First-principles data

Compound; System; Theory; Remark; CN_eff(Ta); Mean bond length around Ta [Å]; CN_eff(Hf); Mean bond length around Hf [Å]; CN_eff(Zr); Mean bond length around Zr [Å]
tetragonal (P42/nmc) Hf0.5Zr0.5O2 with Sr on 6.25% of the cation sites and Ta on 12.5% of the cation sites; stress-free, one quasi-random Hf13Zr13Ta4Sr2O64 cell; r²SCAN+rVV10; the tetragonal cell is distorted, and is tetragonal only on average; 6.1; 2.014; 6.6; 2.130; 6.9; 2.163
Pbcn-phase Hf0.5Zr0.5O2 with Sr and Ta substituting 3.12% and 6.25% of the cations, respectively; stress-free, one quasi-random Zr15Hf14Ta2SrO64 cell; r²SCAN+rVV10; -; 5.7; 1.992; 5.8; 2.081; 5.7; 2.094